First-principles data

With GGA-PBE, we obtain for GePtRuSi (P2_1) a formation energy of -0.39 eV per atom.

Calculations on hexagonal lanthanum trichloride with rSCAN (remark: doubtful: it includes the strain energy of another functional's geometry) yield a formation energy of -2.77 eV per atom. Experimentally, LaCl3 (P63/m) has a formation enthalpy of -255.91 kcal/mol (298 K, solution calorimetry).

Calculations on TaNb3N4 (P-6m2) with PW91 (remark: doubtful: it includes the strain energy of another functional's geometry) yield a formation energy of -1.39 eV per atom.

With GGA-PBEsol, we obtain for ordered Cd0.75Mg0.25Se (Cmmm) a formation energy of -0.65 eV per atom.

With MACE-MPA-0 (machine-learned potential), we obtain for Au3Mn2Ni3 (P-4m2) a formation energy of -0.03 eV per atom.

Calculations on HfSi4Ti2W (Pm) with SevenNet-l3i5 (machine-learned potential) yield a formation energy of -0.63 eV per atom.

Calculations on ordered Cd0.5Zn0.5S (P-6m2) (input structure: Amm2 (No. 38)) with GGA-PBEsol yield a formation energy of -0.52 eV per atom.

With r2SCAN+rVV10, we obtain for WO2 (R3m) a formation energy of -2.09 eV per atom. In the lab, WO2 (P21/c) shows a formation enthalpy of -590.1 kJ/mol.

With GGA-PBEsol, we obtain for Co2Pd2SSeTe2 (P3m1) (remark: doubtful: it includes the strain energy of another functional's geometry) a formation energy of -0.20 eV per atom.

Calculations on NbO4Zr (P2_1) with GGA-PBEsol yield a formation energy of -3.04 eV per atom.

With GGA-PBE, we obtain for Re2S3Se (Pm) (remark: doubtful: it includes the strain energy of another functional's geometry) a formation energy of -0.33 eV per atom.

With GGA-PBE, we obtain for TeMoO6 (Cmmm) a formation energy of -1.29 eV per atom.

With GGA-PBEsol, we obtain for Ca2ZrSnO6 (P4/mmm) a formation energy of -2.70 eV per atom.

With GGA-PBEsol, we obtain for BiNbSe4 (Cmmm) a formation energy of -0.32 eV per atom.

Calculations on BaSnZrTiO6 (F-43m) with MACE-MPA-0 (machine-learned potential) yield a formation energy of -2.85 eV per atom.

Calculations on NbO6Pb2Zr (P4/mmm) with GGA-PBE yield a formation energy of -2.34 eV per atom.

Calculations on ordered Co2Ge0.25Si0.75 (Pm) with PET-OMat-S (machine-learned potential) yield a formation energy of -0.38 eV per atom.

With PBE+U, we obtain for Cu2MnO8V3 (P31c) a formation energy of -1.98 eV per atom.

With revPBE, we obtain for wurtzite GaN (P63mc) a formation energy of -0.47 eV per atom. When it is measured, the formation enthalpy is -37.7 kcal/mol (N2 equilibrium pressure).

Calculations on a freestanding sheet of HfSe4Ta with r²SCAN (remark: doubtful: it includes the strain energy of another functional's geometry) yield a formation energy of -1.17 eV per atom.

With SevenNet-0 (machine-learned potential), we obtain for AlInSe3 (R-3) a formation energy of -0.61 eV per atom.

With WC, we obtain for BeCd2HgSe4 (Pmm2) a formation energy of -0.50 eV per atom.

Calculations on Al3O6Sc (Cm) with SevenNet-l3i5 (machine-learned potential) yield a formation energy of -3.11 eV per atom.

With GGA-PBEsol, we obtain for TaSnS2Te2 (Imm2) a formation energy of -0.45 eV per atom.